Calculated properties

Calculations on neutral interstitial aluminum (Alᵢ) in ordered AlAs₀.₇₅Sb₀.₂₅ (P3m1) (64-atom cell, from the pure elements) with rMS-RPBEl (remark: doubtful: it includes the strain energy of another functional's geometry) yield a formation energy of 2.8 eV.
Calculations on the neutral nitrogen vacancy (Vac_N) (next to 3 Hf, 1 N and 3 V) in Hf1 N4 Nb2 V1 (P3m1) (32-atom cell, from the pure elements) with WC (remark: doubtful: it includes the strain energy of another functional's geometry) yield a formation energy of 3.3 eV.
With DFT (LDA), we obtain for the neutral palladium vacancy (V_Pd) in Au2 In1 Pd1 (P4/mmm) (32-atom cell, from the pure elements) (remark: doubtful: it includes the strain energy of another functional's geometry) a formation energy of 1.3 eV.
Calculations on a neutral Y vacancy (next to 7 Au, 1 Sn and 6 Y) in Y6Au5Sn (Cmmm) (36-atom cell, from the pure elements) with MACE-MPA-0 (machine-learned potential) yield a formation energy of 1.6 eV.
With r2SCAN+SOC, we obtain for a neutral In vacancy (next to 1 As and 3 Sb) in In4NAs2Sb (R3m) (32-atom cell, from the pure elements) (remark: doubtful: it includes the strain energy of another functional's geometry) a formation energy of 1.5 eV.
With DFT-r2SCAN, we obtain for the neutral indium vacancy (V_In) in ordered In₀.₄Ga₀.₆Sb (I4̄m2) (30-atom cell, from the pure elements) a formation energy of 2.5 eV.
Calculations on a neutral O interstitial in Sr2GdRuO6 (P21/c) (40-atom cell, from the pure elements) with DFT-r2SCAN (remark: not the ground state) yield a formation energy of 1.1 eV.
With SOGGA, we obtain for the neutral sulfur vacancy (V_S) (site 1 of 6) in Cd2 Mg1 S3 (Cm) (36-atom cell, from the pure elements) a formation energy of 3.4 eV.